Within r2SCAN+rVV10, a surface O atom (bonded to Si, and to O of the adsorbate; accepting an H bond from O; 2.0 Å below the adsorbate-free surface's top heavy atom) beside adsorbed atomic O on OH-terminated amorphous SiO$_2$ (4.1 OH nm⁻²) (0.69 nm⁻² coverage) (remark: one small patch, and a learned potential made the glass; the surface is metastable, as it has a lower form; a bond of the surface opens) is found to have an internuclear distance of the oxygen-silicon bond of 1.68 Å, an O–O(adsorbate) bond length of 1.47 Å and a d(H···A) of the H-bond accepted from O of 1.84 Å.
Cl at the coincidence-site interface joining Cu(001) to TiN(001) (one impurity atom per 0.83 nm², near-coincidence match of 13:9 surface cells, in-plane rotation 33.7°, misfit accommodated by straining TiN 1.5% and 1.5%) was studied in DFT-PBEsol (remark: the same calculation in r2SCAN missed its lab check; an idealized interface, with no sites tried inside the TiN; a lower, rearranged form on a fracture surface isn't counted; a lower, rearranged form isn't counted), where its solute-induced change in the work of separation per solute atom in the Rice-Wang model, solute on the Cu side after fracture (negative = embrittling) equals -2.12 eV.